DFT results

AgBC4N4 (P-43m), at 1.5 GPa / TASK (remark: doubtful) / hole effective mass (harmonic mean over directions): 4.595 m_0
trirutile Li$_{2}$TiF$_{6}$, (100) biaxial strain, ε = +2.4% / r2SCAN / hole effective mass (harmonic mean over directions): 3.957 m_0 / energy relative to the unstrained structure: 2.911 meV/atom / average of the two in-plane principal stresses (tension taken as positive): 2.313 GPa
ZrIrSb (P-62m) / PET-MAD-S 1.6 (machine-learned potential) / polycrystalline shear modulus in the Voigt-Reuss-Hill approximation: 45.52 GPa / Hill-averaged Young's modulus: 125.0 GPa / elastic stiffness coefficient c$_{11}$: 225.4 GPa / elastic stiffness coefficient c$_{12}$: 162.3 GPa / elastic stiffness coefficient c$_{13}$: 124.2 GPa / elastic stiffness coefficient c$_{33}$: 218.3 GPa
LaSc$_{3}$S$_{6}$ (Imm2) / PBEsol / average electron effective mass: 0.60 m_0
Sr$_{2}$LaWO$_{6}$ (C2/m) / CHGNet 0.3.0 (machine-learned potential) (remark: without LO-TO splitting) / highest Γ-point phonon frequency: 706 cm-1
Ni2CoAgIn2 (Amm2) / r2SCAN / density ρ: 8.192 g/cm3 / mean nearest-neighbour distance: 2.520 angstrom / lattice parameter a: 4.190 angstrom / lattice parameter b: 5.490 angstrom / unit cell dimension c: 9.057 angstrom / average Co-site bond length (10 nearest neighbors): 2.771 angstrom
In$_{3}$GaSb$_{4}$ (P4/mmm) / PBEsol / ΔH$_{f}$: 0.0 eV atom⁻¹
PtTiGeSi (P4mm) / PET-OMat-S (machine-learned potential) / softest optical mode frequency at q = 0 (negative if unstable): 111.1 cm-1
TaNbW2 (Pmmm), +1.5% biaxial strain in the (001) plane / SevenNet-0 (machine-learned potential) / energy relative to the unstrained structure: 5.163 meV/atom / average of the two in-plane principal stresses (tension taken as positive): 3.177 GPa
Rb2PbHfSe4 (P-1), P-1 order / B3PW91 (remark: doubtful: it includes the strain energy of another functional's geometry) / relative energy vs. P2/m ordering: -24.70 meV/atom
Pt$_{6}$Mn$_{5}$Ru (C2/m) / MACE-MPA-0 (machine-learned potential) (remark: not the ground state; without LO-TO splitting) / highest Γ-point phonon frequency: 220 cm-1
SrSc$_{2}$HfO$_{6}$ (P-6m2) / r2SCAN / V/N: 14 Å3/atom